Simulation summary

| Crystal | Space group | System | Theory | Result |
|---|---|---|---|---|
| LiMg2AlO4 | Cmmm | - | DD-r²SCANH | smallest vertical gap relative to the band gap Eg, both from DD-r2SCANH 0.00 eV |
| Sr4PNI2 | P2/m | - | r²SCAN+rVV10 | net spin moment 0.0 μB per atom |
| ordered YOBr0.5Cl0.5 | P4mm | face: (0 0 1) | r²SCAN+rVV10 | contribution of {001} to the surface area of the equilibrium crystal shape (ECS) 71 % |
| BiRhLa | Pnma | - | r²SCAN+rVV10 | volume 24 Å³ per atom |